CuNb (Pm-3m, no. 221) (lattice parameters set to CuZr values) was studied in DFT (r2SCAN) (remark: without LO-TO splitting), where its top zone-centre optical mode equals 102 cm^-1. Within PET-OMat-S (machine-learned potential), GaN4 (C2/m) (remark: without LO-TO splitting) is found to have a top zone-centre optical mode of 1378 cm^-1. Within rVV10, IrSnS4 (P2/m, no. 10) (remark: without LO-TO splitting) is found to have a top zone-centre optical mode of 336 cm^-1. Within PET-OMat-S+D3(BJ) (machine-learned potential), Bi4Sb2Te9 (Cm) (remark: without LO-TO splitting) is found to have a top zone-centre optical mode of 157 cm^-1. NbNi2Si (Fm-3m) was studied in vdW-DF2 (remark: without LO-TO splitting), where its top zone-centre optical mode equals 214 cm^-1. Within GFN1-xTB (tight binding), Pd8Tl (I4/mmm, no. 139) (remark: without LO-TO splitting) is found to have a top zone-centre optical mode of 160 cm^-1. Within DFT (r2SCAN), CeIrAl4Ga2 (P4/mmm, no. 123) (remark: without LO-TO splitting) is found to have a top zone-centre optical mode of 360 cm^-1. Within DFT (PBEsol), KRb5Cu2Br4 (C2/m, no. 12) (remark: without LO-TO splitting) is found to have a top zone-centre optical mode of 103 cm^-1. Ba2Ag2Te2Se (C2/m, no. 12) was studied in MACE-MPA-0+D3(BJ) (machine-learned potential) (remark: without LO-TO splitting), where its top zone-centre optical mode equals 160 cm^-1. Within MACE-MPA-0 (machine-learned potential), Y2ZrC3 (P-3m1, no. 164) (remark: without LO-TO splitting) is found to have a top zone-centre optical mode of 481 cm^-1. Within PET-OMat-S (machine-learned potential), Cu7Ge (Fm-3m, no. 225) (remark: without LO-TO splitting) is found to have a top zone-centre optical mode of 235 cm^-1. Within PET-OMAD-S (machine-learned potential), TiAu6Sn (C2/m) (remark: without LO-TO splitting) is found to have a top zone-centre optical mode of 191 cm^-1. TiPt2Al (P4/mmm, no. 123) was studied in DFT (r2SCAN) (remark: without LO-TO splitting), where its top zone-centre optical mode equals 341 cm^-1. Within MACE-MPA-0 (machine-learned potential), URhGa5 (P4/mmm, no. 123) (+0.8% [100] uniaxial strain) (remark: without LO-TO splitting) is found to have a top zone-centre optical mode of 243 cm^-1. Within DFT (PBEsol), Fe7Co (I4/mmm) (remark: without LO-TO splitting) is found to have a top zone-centre optical mode of 310 cm^-1. Ag3AsSSe3 (Cm, no. 8) was studied in PET-OMat-S (machine-learned potential) (remark: without LO-TO splitting), where its top zone-centre optical mode equals 360 cm^-1.